DFT results

1. a Si dangling bond (backed by three O) near the interface of SiO2 on Si(001) (model 3), 3.6 Å into the amorphous SiO2 from interface 2, total charge 0, reaction: Si• + H2O → Si-OH + H: RPBE (remark: one path at one site in one model; the released atom ends up bonded, not free; not checked against measurements) E$_{IS}$ relative to neutral DB + H$_{2}$O(g) 0.14 eV, transition-state energy relative to the isolated neutral dangling bond and gas-phase H$_{2}$O 0.97 eV